Simulation summary

With DFT-PBEsol, we obtain for a N_C center (site 1 of 3) in Si3C [P3m1] (dopant: N, 8.33%) a D(E) averaged from about 0.4 eV below to about 0.4 eV above EF of 0.221 states/eV per atom.